{"compound": "rutile GeO2", "space_group": "P42/mnm", "system": "Y on Ge's site, charge 0, spin 1/2, about Cs symmetry, nucleus: Ge with 6 O at 1.79 to 1.93 Å, 1.93 Å from the atom with the most spin", "method": "r2SCAN on HSE06 geometries", "remark": "the isotropic part lacks core polarization", "isotropic ⁷³Ge hyperfine constant [MHz]": 7.06, "anisotropic ⁷³Ge hyperfine coupling constant b (A∥ = a + 2b) [MHz]": 0.19}
{"compound": "Ge (germanium)", "system": "O interstitial defect adjacent to a N substitutional, at the measured lattice, charge 0, spin 1/2, about C1 symmetry, nucleus: Ge with 4 Ge at 2.45 Å, 4.03 Å from the atom with the most spin, the higher in isotropic coupling's size of 2 such", "method": "HSE06", "remark": "the isotropic part lacks core polarization", "isotropic ⁷³Ge hyperfine constant [MHz]": -15.3, "anisotropic ⁷³Ge hyperfine coupling constant b (A∥ = a + 2b) [MHz]": -1.90}